1. amorphous phase of In-Ga-Zn-O with 2:3:1 cation stoichiometry, O atom (neighbours Ga at 1.82 Å (which has 4 O), In at 2.04 Å (6 O), In at 2.13 Å (5 O)), quenched sample no. 4, free of defects, convolved with a 1 eV broadening function, energies calibrated on the observed peak of ZnO: r²SCAN with a full core hole (remark: not checked against measurements; a learned potential made the glass) O K-edge σ_abs at peak 1 of 2 1.07 Mb, O K-edge XAS peak cross-section (peak 2 of 2) 0.43 Mb